According to PBEsol, Zr<sub>2</sub>C (dizirconium carbide) [R-3m] has a B<sub>0</sub> of 126 GPa. At the PET-OMAD-S (machine-learned potential) level, AgAuMgZr [F-43m] shows a B<sub>0</sub> of 108 GPa. According to HSE06, Cs2SiAsP [Ima2] has a B<sub>0</sub> of 16 GPa. At the PBEsol level, ordered K<sub>0.5</sub>Rb<sub>0.5</sub>TlO [Cm] shows a B<sub>0</sub> of 23 GPa. According to PBEsol, zinc-blende gallium(III) nitride has a B<sub>0</sub> of 188 GPa. As measured, GaN (hexagonal, P63mc) has a bulk modulus of 188 GPa. At the PBEsol level, Na<sub>2</sub>S<sub>4</sub>SbY [P2/m] shows a B<sub>0</sub> of 47 GPa. According to MACE-MPA-0 (machine-learned potential), CTaTi<sub>2</sub> [P6<sub>3</sub>/mmc] (remark: doubtful: the cell is unstable against strain in DFT) has a B<sub>0</sub> of 182 GPa. At the PET-MAD-S 1.6 (machine-learned potential) level, TaGeP [P4/nmm] shows a B<sub>0</sub> of 148 GPa. According to PBEsol, Ba4MgSe5 [R-3m] has a B<sub>0</sub> of 43 GPa. At the HSE06 level, Bi<sub>2</sub>PS [R-3m] shows a B<sub>0</sub> of 75 GPa. At the PBEsol level, AsI<sub>3</sub>Zn<sub>3</sub> [Pm] shows a B<sub>0</sub> of 26 GPa. According to PET-OMAD-S (machine-learned potential), CaIn3Pd4 [Im-3m] has a B<sub>0</sub> of 111 GPa.